Computed values

LDA run on HfFe2In (P4/mmm) finished: density of states within about 0.2 eV of the Fermi energy = 1.125 states/eV per atom, average Fermi velocity = 1.712 10⁵ m/s, degree of spin polarisation around E_F = -70.34 %, G_VRH = 85.37 GPa, Hill-averaged Young's modulus = 222.5 GPa, elastic stiffness constant C11 = 298.0 GPa
PBEsol run on Sn5Ge4Si (Cm) finished: formation energy per atom = 0.05 eV per atom
PBEsol run on Nb3CrAl2B2 (P3m1), lattice fixed to that of Nb3CrAl2C2 finished: elastic stiffness constant C33 = 306.0 GPa, elastic stiffness constant C44 = 155.3 GPa, isotropic Poisson ratio (VRH) = 0.249, polycrystalline longitudinal sound velocity = 7.591 km s⁻¹, transverse acoustic velocity v_T in polycrystalline form = 4.387 km s⁻¹, θ_D from elastic constants = 609.3 K
r²SCAN run on Ag4ZnCdO8 (F-43m) finished: calculated density = 6.700 g/cm3, average nearest-neighbor distance = 2.100 angstrom, cell parameter a = 9.008 angstrom, average Ag-site bond length (6 nearest neighbors) = 2.171 angstrom